DFT results

| Formula | Symmetry | System | Method | M_tot(with vacancy) − M_tot(pristine) [μB] |
|---|---|---|---|---|
| LiBiS2 | Fdd2 | neutral Bi vacancy | r²SCAN | 0.00 |